Computed values

## ilmenite-type ZnSnO3, Ru replacing Zn, 1 in 8
r2SCAN results
total spin magnetic moment of the cell: 0.074 Bohr magnetons
max. atomic spin moment m_s: 0.057 Bohr magnetons

## Hf1 Nb11 (Cmmm), (010)-oriented surface, 20.9 Å film
AM05 results
E_vac − E_F: 4.1 eV

## Ca4 Ga2 Ge1 Ir4 Si1 (I4mm)
GAM results
formation energy per atom: -0.4 eV atom⁻¹

## Ag2 Al1 Cu1 Sc4 (R-3m), (11-20)-oriented surface, 4.7 Å film
HSE06 results
mean density of states in a window of roughly ±0.2 eV centred on E_F: 0.810 states/eV per atom

## C3 Ta1 Ti2 (P-3m1), B replacing C (next to 3 Ta and 3 Ti), 1 in 12
PET-OMAD-S (machine-learned potential) results
ΔE_sub: 0.7 eV

## Al2 Ir1 La1 (R3m)
vdW-DF results
mean density of states in a window of roughly ±0.2 eV centred on E_F: 0.693 states/eV per atom
mean magnitude of the group velocity on the Fermi surface: 3.747 10⁵ m/s

## S1 Sb4 Te5 (Cm), two-dimensional crystal, 2 layers
LDA results
remark: doubtful
ionization energy: 4.8 eV

## Co4 Sc1 Zn1 (F-43m)
PBEsol+DMFT results
largest long-lived d-shell local moment in the paramagnetic state: 0.559 Bohr magnetons
maximum equal-time d-shell moment: 1.510 Bohr magnetons